Compound; Symmetry; Case; Theory; Result
NbSe2; -; 2D form; DFT-PBEsol; "nearest-neighbor distance averaged over all atoms 2.588 angstrom; distance between the outermost atomic planes 3.345 angstrom; lattice parameter a 3.421 angstrom; mean Nb-site bond distance (CN = 6) 2.588 angstrom"
Cu2ScGaO4; P-3m1; -; SevenNet-l3i5+D3(BJ) (machine-learned potential); E_f -1.84 eV per atom